With PBE, we obtain for an Y2TeO6(10-11) slab (space group R-3) (film 19.5 angstroms in thickness) an electron affinity of 3.14 eV.

With r2SCAN+D3(BJ), we obtain for a two-dimensional structure of BiSb5Te9 (space group Cm) (2-layer-thick film) an electron affinity of 4.25 eV.

Calculations on the (11-20) surface of GeSiCSn (space group P3m1) (7.4 Å film) with rev-vdW-DF2 yield an electron affinity of 4.47 eV.

Calculations on a wurtzite CuCl(10-10) slab (space group P63mc) (film 9.9 angstroms in thickness) with PBE (remark: doubtful: the cells may differ in a second way, such as a distortion that only some of them made, so their differences needn't come from the stated change) yield an electron affinity of 4.19 eV.